aqueous cleavage of the Si-O bond of SiF-O at a corner of the cage Si4O6, whose other corners bear H (a cluster model of SiO2) by HF2⁻, 3 further explicit waters, etchant at 1 mol/L, associative path
functional: PBE0-D3(BJ)/SMD//B3LYP-D4
remark: this method missed its lab check; in ωB97M-V/SMD it lies below a neighboring minimum, so is no barrier from that side
Gibbs energy of the third transition state relative to the separated reactants (Si-O breaks and H transfer, 25 °C): -32.2 kJ/mol

reaction P(CF3)3(g) → P(CF3)2(g) + CF3(g)
functional: B2GP-PLYP-D3(BJ)//ωB97X-D3(BJ)
remark: not checked against measurements
bond dissociation energy at 0 K: 2.83 eV

RhH(CO)3 + SiH4 → RhH2(SiH3)(CO)3 (gas phase, oxidative addition)
functional: ωB97M-V//ωB97X-D3(BJ)
remark: this method missed its lab check on transition metals' reaction enthalpies
reaction enthalpy at 298 K: -59.0 kJ/mol
Gibbs energy of reaction at 100 °C and 1 bar: -5.1 kJ/mol
Gibbs energy of reaction at 200 °C and 1 bar: 9.8 kJ/mol
Gibbs energy of reaction at 300 °C and 1 bar: 24.5 kJ/mol
Gibbs energy of reaction at 400 °C and 1 bar: 39.1 kJ/mol

clean (0001) surface of ruthenium, TiCl4 adsorbed, 1.01 nm² cell
functional: r²SCAN+rVV10
molecular adsorption energy (negative if bound): -3.53 eV

hexagonal tantalum disilicide [P6_222], vacancy-assisted tungsten migration, on Ta's site, paired with a vacancy of Ta
functional: optB86b-vdW on r²SCAN geometries
remark: not checked against measurements
solute-vacancy binding energy (positive if they attract): 0.19 eV

LuNi4As2 [P42/mnm], r2SCAN structure
functional: HSE06 hybrid DFT
mean Fermi velocity: 4.05 ×10⁵ m/s

amorphous InGaO_x (In/Ga = 1/1), 14 O atoms (those within 4 Å of the defect) at an O vacancy (charge 0; the missing O was bonded to 4 In; nearest metals In at 1.7 Å, In at 2.1 Å, In at 2.5 Å, In at 2.6 Å and Ga at 3.8 Å)
functional: r2SCAN meta-GGA
remark: not checked against measurements; a learned potential made the glass; includes a lasting rearrangement of the glass
mean initial-state O 1s binding-energy shift (relative to the same atoms without the defect): -0.05 eV

freestanding ZrO2 membrane with (001) faces and 6 cation layers, derived from the monoclinic P21/c polymorph, with 1 HF taken up on each face per 27 Å² cell
functional: one-shot HSE06 on r²SCAN+rVV10 orbitals and geometries
remark: this method missed its lab check; sensitive to the arrangement of H; the k-mesh can miss a band edge
ionisation energy (from the bulk band edge, mean of both faces): 8.54 eV

ionizing collision of an electron with a free SbHCl2 molecule producing SbHCl + Cl⁺ + 2e
functional: r²SCAN-D4//ωB97X-D3(BJ)
remark: not checked against measurements
thermochemical threshold energy at 0 K: 16.33 eV

an adlayer of atomic I on Si-terminated PtSi(011) (axes b < a < c), 1.58 nm² cell
functional: rev-vdW-DF2
remark: not checked against measurements
mean formation energy per adsorbate (0.6 per nm², against I2(g)): -1.61 eV
mean formation energy per adsorbate (2.5 per nm², against I2(g)): -1.64 eV
mean formation energy per adsorbate (3.8 per nm², against I2(g)): -1.65 eV
mean formation energy per adsorbate (5.1 per nm², against I2(g)): -1.65 eV
mean formation energy per adsorbate (5.7 per nm², against I2(g)): -1.49 eV
mean formation energy per adsorbate (6.3 per nm², against I2(g)): -1.37 eV

CoCp(CO)2 adsorbed on bare W(110), coverage 0.88 per nm², intact
functional: rev-vdW-DF2
remark: at best metastable, as a reacted form is lower in r2SCAN+rVV10
shortest bond from adsorbate C to surface W: 2.10 Å

W(110) (bare) against a-Si3N4 terminated by NH2 at 4.3 per nm² and NH at 4.3 per nm², initial uptake of tetrakis(dimethylamido)molybdenum after the inhibitor (dimethylamino)trimethylsilane (100 Pa; a full layer wherever it stays), precursor at 10 Pa
functional: transition-state theory on r²SCAN+rVV10 (no better than guessing on published processes)
remark: this method missed its lab check on sticking probabilities; first steps on ideal surfaces, not a film's selectivity; one patch of a glass that a learned potential made; the reference surface relaxed to a lower form; the slab has a lower form; this approach missed its lab check on selectivity; uptake on W(110) may be too high
log10 of the uptake rate on W(110) over that on Si3N4 (150 °C): -14.2
log10 of the uptake rate on W(110) over that on Si3N4 (250 °C): -12.1
log10 of the uptake rate on W(110) over that on Si3N4 (350 °C): -10.7